Compound	Case	Functional	Remark	Zr 3d5/2 core ionization energy (relative to the vacuum level of the surface with no adsorbate, calibrated using one experimental peak) [eV]
ZrO$_2$($\bar{1}$11) (monoclinic, clean surface)	Zr atom (bonded to 3 N, H and 5 C, and to O of the surface) of intact adsorbed ZrCp(NMe2)3, surface concentration Γ = 0.75 nm⁻²	HSE06 ΔSCF on r²SCAN+rVV10 geometries	its lab check passed, but had no case like this; its calibration, in a metal, may not carry over; less sure for a transition metal in a compound	186.85